crystal  system  functional  remark  result
Si_Ni in NiSi(111) (Ni/Si termination, site depth 4.0 Å)  axis convention b < a < c  r2SCAN+rVV10 on rescaled rev-vdW-DF2 geometries  the same calculation in rev-vdW-DF2 missed its lab check on pure metals  Si-on-Ni substitutional formation energy E_form with chemical potentials from the elemental solids (Ni ferromagnetic) 2.52 eV
Ru(10-15) (stepped surface) with O on one top-plane Ru site  off-site relaxation of O  rev-vdW-DF2  this method missed its lab check on pure metals  substitution energy of O for Ru (O referenced to gas-phase H2O minus H2, Ru to solid Ru) 0.14 eV; impurity segregation energy, E(this site) − E(same site type 3.9 Å deep) -3.47 eV